Calculated properties

Calculations on adsorbed Al(N(CH₃)₂)F on Al₃Ta(110) with Al termination with rev-vdW-DF2 yield a smallest bond length between Al of the adsorbate and Ta of the surface of 2.65 Å, a shortest bond from adsorbate Al to surface Al of 2.77 Å, a smallest bond length between N of the adsorbate and Al of the surface of 2.03 Å, an intramolecular Al–N bond length of the adsorbed species of 1.95 Å, an intramolecular C–N bond length of the adsorbed species of 1.48 Å and an intramolecular Al–F bond length of the adsorbed species of 1.69 Å.